Within ωB97M-V/SMD//B3LYP-D4, the cleavage of the Zr–O bond by H3PO4 in water for the Zr(OH)3-OZr(OH)3 cluster model of ZrO2 (microsolvated by 4 extra waters, 1 mol/L etchant, metal binds the entering ligand first) (remark: this method missed its lab check; includes the metal's uptake of water; the metal may hold too few waters; forms with a further bridge, which can be much lower, were left out) is found to have an electronic energy of the product complex relative to the separated reactants of -197.5 kJ/mol.
Within ωB97M-V/SMD//B3LYP-D4, the aqueous cleavage of the Zr-O bond of Zr(OH)3-OZr(OH)3 (a cluster model of ZrO2) by HF2⁻ (3 further explicit waters, etchant at 1 mol/L, a path on which the metal first binds the new group) (remark: this method missed its lab check; includes the metal's uptake of water; the metal may hold too few waters; forms with a further bridge, which can be much lower, were left out) is found to have an electronic energy of the product complex relative to the separated reactants of -212.3 kJ/mol.
Within ωB97M-V/SMD//B3LYP-D4, OH⁻-mediated Ge–Si bond breaking with N(CH3)4⁺ participation in the SiGe model compound Ge(OH)3-SiH3 in water (with 3 extra water molecules treated explicitly, 1 mol L⁻¹ preassembled etchant, via an associative pathway) (remark: this method missed its lab check) is found to have an electronic energy of the product complex relative to the separated reactants of -84.3 kJ/mol.
the aqueous cleavage of the Ti-N bond of Ti(OH)3-NHTi(OH)3 (a cluster model of the oxidised surface of a nitride of Ti) by H2PO4⁻ (3 further explicit waters, etchant at 1 mol/L, a path on which the metal first binds the new group) was studied in ωB97M-V/SMD//B3LYP-D4 (remark: this method missed its lab check; includes the metal's uptake of water; the metal may hold too few waters; forms with a further bridge, which can be much lower, were left out), where its electronic energy of the product complex relative to the separated reactants equals -190.2 kJ/mol.